| Compound | Space group | Case | Theory | Remark | Result |
|---|---|---|---|---|---|
| antipolar orthorhombic Pbca Hf$_{0.5}$Zr$_{0.5}$O$_2$ with a cerium cation fraction of 25% | - | zero pressure, one Hf$_{12}$Zr$_{12}$Ce$_8$O$_{64}$ SQS | r²SCAN+rVV10 | - | cell volume normalised by the number of cation sites 35.29 Å³ |
| amorphous Si$_3$N$_4$ film surface with NH$_2$ and NH site densities of 4.3 and 4.3 nm⁻², respectively | - | reaction Ru(tmm)(CO)3 → Ru(tmm)(CO)2* + CO (Ru(tmm)(CO)3 = tricarbonyl(trimethylenemethane)ruthenium) at a full inhibitor layer of acetic acid (bound by AcOH + NH2* → C2H3O2* + NH3; 4.3 per nm²), less one molecule per cell,, 1.16 nm² surface unit cell, gas-phase pressure of 10 Pa | transition-state theory on rev-vdW-DF2//r²SCAN+rVV10 | not checked against measurements; its edge-sharing tetrahedra may be unusually reactive; one patch of a glass that a learned potential made; the slab has a lower form; with estimated vibrations | Arrhenius E$_a$ of the reaction from the adsorbed state at 250 °C 1.71 eV; log10(k/s⁻¹) from the adsorbed state at 250 °C -3.0; base-10 logarithm of the reverse rate coefficient in s⁻¹ at 250 °C 8.2; log10 of the reactive sticking probability at 250 °C -16.4 |
| Ir(cyclo[C(CHCH3)CHCHCHCH])(chd) adsorbed on Ir(111) | - | chd: 1,3-cyclohexadiene | rev-vdW-DF2 | - | d$_{min}$(Ir_ads-Ir_surf) 2.46 Å; shortest C-Ir distance (adsorbate C, surface Ir) 2.10 Å; longest C-C bond length in the adsorbate 1.53 Å; longest Ir–C bond in the adsorbed species 2.27 Å |
| fluorinated wurtzite ZnO(10-10), with 11.9 F per nm² | - | ligand transfer F* + HI → I* + HF, which hands I to a top Zn atom (originally bonded to 4 F and 1 O), 1.34 nm² cell | transition-state theory on ωB97M-V//r²SCAN+rVV10 | r2SCAN+rVV10 missed its lab check on barriers; the surface is metastable, as it has a lower form | log10 of the rate in s⁻¹ at which a free site reacts over the barrier with the gas at 1 Torr, 150 °C 3.6; log10 of the rate in s⁻¹ at which a free site reacts over the barrier with the gas at 1 Torr, 250 °C 3.3; log10 of the rate in s⁻¹ at which a free site reacts over the barrier with the gas at 1 Torr, 350 °C 3.1; log10(k/s⁻¹) from the adsorbed state at 150 °C 10.2; log10(k/s⁻¹) from the adsorbed state at 250 °C 10.6; log10(k/s⁻¹) from the adsorbed state at 350 °C 10.8 |
| alpha-Al$_2$O$_3$ | - | Ge–vacancy defect pair (GeAl–VAl), charge 0, spin 1, about C1 symmetry, nucleus: Al with 6 O at 1.82 to 2.00 Å, 1.93 Å from the atom with the most spin | DFT-HSE06 | the ground state is unsure; the isotropic part lacks core polarization | smallest-magnitude principal component of A(²⁷Al) -10.6 MHz; principal ²⁷Al hyperfine coupling of second-largest magnitude -12.4 MHz; largest-magnitude principal value of the ²⁷Al hyperfine tensor -12.7 MHz |
| the gas-phase ion-pair formation e⁻ + Al(SiH3)3 → Al(SiH3)2⁺ + SiH3⁻ + e⁻ | - | - | B2GP-PLYP-D3(BJ)//ωB97X-D3(BJ) | not checked against measurements | minimum energy thermochemically required for the reaction at 0 K 7.84 eV |
| amorphous Ga$_2$O$_3$ | - | Ga atom (bonded to 5 O; 3.99 Å from the defect) at interstitial H (charge -1; as H on metal; nearest metals Ga at 1.6 Å, Ga at 2.5 Å, Ga at 2.6 Å, Ga at 2.8 Å and Ga at 3.7 Å) | LAK on r²SCAN geometries | such values missed their lab check; a learned potential made the glass; usually not the lowest form at this charge; includes a lasting rearrangement of the glass | ⁷¹Ga C_Q -11.7 MHz |
| GaN | P6$_3$mc, No. 186 | wurtzite phase, (11-20) biaxial tension, equal in-plane strains, zero stress normal to the plane | DFT-r2SCAN | - | effective elastic constant of the slowest sound wave at a biaxial strain of 8% 56.7 GPa; effective elastic constant of the slowest sound wave at a biaxial strain of 12% 44.1 GPa |
| amorphous 2:2:1 indium-gallium-zinc oxide | - | O atom (bonded to 2 In and 1 Ga; 3.73 Å from the defect) at interstitial H (charge -1; as a hydroxyl; nearest metals Ga at 2.3 Å, In at 2.7 Å, Ga at 2.9 Å, In at 2.9 Å and Ga at 2.9 Å) | DFT-r2SCAN | such values missed their lab check; a learned potential made the glass; metals trap two of the electrons, and in HSE06 such forms are almost never as stable as charge +1 | ¹⁷O C_Q 4.53 MHz; quadrupolar asymmetry parameter η$_Q$ 0.51 |
| monoclinic HfO$_2$ | P2$_1$/c, No. 14 | F–H defect pair (F$_{\mathrm{O}}$–H$_{\mathrm{i}}$), charge +1, spin 1/2, on the O site with 3 Hf at a mean 2.08 Å, about C1 symmetry, nucleus: Hf with 7 O at 2.03 to 2.29 Å, 3.53 Å from the atom with the most spin | DD-PBE0 on HSE06 geometries | this charge is never the stable one | Voronoi spin population of the atom 0.012 electrons |
| clean (110) facet of Mo | - | reaction MoOCl4 → MoOCl3* + Cl* at a full inhibitor layer of butanal (bound by butanal → C4H7O* + ½ H2; 5.9 per nm²), 1.54 nm² surface unit cell, gas-phase pressure of 10 Pa | transition-state theory on optB88-vdW//r²SCAN+rVV10 | not checked against measurements; an unconfirmed saddle; each molecule is taken to wait as the bound ion; the adsorbed precursor is ionized, so this holds only at about one per cell; the inhibitors move aside, over an unknown barrier; the product can fall back, so it assumes a further step that takes 1 s; with estimated vibrations | log10 of net reaction events per site per second at 250 °C, disregarding competing reactions -10.4; log10 of net reaction events per site per second at 400 °C, disregarding competing reactions -8.4; log10 of net reaction events per site per second at 550 °C, disregarding competing reactions -8.7 |
| amorphous 2:1:2 indium-gallium-zinc oxide | - | In atom (bonded to 6 O; 3.84 Å from the defect) at an O vacancy (charge 0; the missing O was bonded to 3 In; nearest metals In at 1.8 Å, In at 1.9 Å, In at 2.5 Å, In at 3.2 Å and Zn at 3.5 Å) | DFT-r2SCAN | such values missed their lab check, which had only other elements; a learned potential made the glass | ¹¹⁵In quadrupole coupling C_Q (eQV_zz/h) -296 MHz; quadrupolar asymmetry parameter η$_Q$ 0.74 |